First-principles data

HCHO adsorbed on α-quartz SiO2(0001) with 9.7 geminal silanols per nm², coverage 0.70 per nm², intact by r2SCAN+rVV10 (remark: this method missed its lab check; at best metastable, as a reacted form is lower in r2SCAN+rVV10) => adsorption energy, negative when adsorption is favourable -0.39 eV